First-principles data

[GFN1-xTB (tight binding)] B4P3N in Pm-3m (remark: doubtful: the cell and its end members may not have kept one structure): ΔE_mix vs. Fm-3m BP and Fm-3m BN = 217.8 meV per atom